First-principles data

With DD-RSH-CAM, we obtain for the point defect Rh_{Cd} in Mg3CdTe4 in P-43m (ordered alloy) a nearest-neighbour distance dNN of Rh (neighbour: Te), charge 0 of 2.73 angstrom, a displacement of Rh from the lattice site in charge state 0 of 0.01 angstrom, a nearest-neighbour distance dNN of Rh (neighbour: Te), charge -1 of 2.74 angstrom and a displacement of Rh from the lattice site in charge state -1 of 0.26 angstrom.
Calculations on Rh on Bi's site in rhombohedral Bi2Te3 in R-3m with DD-RSH-CAM yield a nearest-neighbour distance dNN of Rh (neighbour: Te), charge 0 of 2.68 angstrom and a displacement of Rh from the lattice site in charge state 0 of 0.35 angstrom.